Simulation summary

YRh2Sn (I4/mmm) | HISS | DOS within ~0.2 eV of EF: 0.230 states/eV per atom | average Fermi velocity: 8.328 10⁵ m/s | isotropic shear modulus μ (Hill approximation): 74.78 GPa | polycrystalline Young's modulus (Hill): 193.8 GPa | elastic constant C11: 234.2 GPa | elastic constant C12: 119.5 GPa
TiSiTa₂C₄ (P2/m, #10) | DFT (PBEsol) | mean atomic volume: 10.1 A^3/atom
BaCd₂ intermetallic (Fd3̄m, #227) | LAK | DOS within ~0.2 eV of EF: 0.943 states/eV per atom
ordered Sc₀.₅Ga₀.₅N (C2/m, #12) | DFT (r2SCAN) (remark: without LO-TO splitting) | highest phonon wavenumber at q = 0 (without LO–TO splitting): 683 cm^-1
SnRb₂Cl₄Br₂ (I4/mmm, #139) | PET-MAD-S 1.6+D3(BJ) (machine-learned potential) | formation energy per atom: -1.76 eV atom⁻¹
Hf₂Zr₂O (hafnium zirconium oxide) (P3̄m1, #164) | SevenNet-l3i5 (machine-learned potential) (remark: doubtful: the cell is unstable against strain in DFT) | elastic constant C44: 35.15 GPa | ν_VRH: 0.384 | longitudinal acoustic velocity (polycrystalline average): 4.427 km/s | shear sound speed (polycrystalline): 1.922 km/s | Debye temperature ΘD from the average sound velocity: 247.1 K
Mg2YAg3 (P4/mmm) | DFT (r2SCAN) | phonon-limited basal-plane resistivity at 300 K: 9.925 μΩ-cm | ρph(300 K) along c: 12.64 μΩ-cm | electron-phonon interaction constant lambda: 0.345 | electron mean free path λ (300 K): 11.29 nm
Ta₂Pd intermetallic (Fmmm, #69) | PBEsol+DMFT | largest paramagnetic-state d-shell local moment at long times: 0.017 μ_B | highest instantaneous on-site magnetic moment of the d electrons: 0.795 μ_B | mass enhancement factor: 1.005
MgAuP (magnesium gold phosphide) (P4/nmm, #129) | PET-MAD-S 1.6 (machine-learned potential) | mean atomic volume: 18.1 A^3/atom
CdMgSi₂Sb₄ (I4̄, #82) | r²SCAN+rVV10 (remark: doubtful: it includes the strain energy of another functional's geometry) | formation energy per atom: -0.02 eV atom⁻¹
CsCl-type nickel monoaluminide | optB88-vdW | DOS within ~0.2 eV of EF: 0.417 states/eV per atom | average Fermi velocity: 7.039 10⁵ m/s
HgZnSn2As4 (I-4) | HSEsol | mean atomic volume: 26.1 A^3/atom
LiRuBr6 (R-3) | hybrid DFT (HSE06) (remark: not the ground state) | total magnetic moment per atom: 0.38 μB/atom
Al₂InP₂As (Cm, #8) | DFT (r2SCAN) | mean atomic volume: 22.8 A^3/atom
Mn₂OsSi (manganese osmium silicide) (Pmmm, #47) | PET-OMat-S (machine-learned potential) | mean atomic volume: 12.3 A^3/atom
AgIn₂Sn intermetallic (Cm, #8) | DFT (r2SCAN) | average Fermi velocity: 9.822 10⁵ m/s | direction-averaged Drude plasma frequency: 8.696 eV | (ρλ)_avg over directions: 8.499 10⁻¹⁶ Ω m²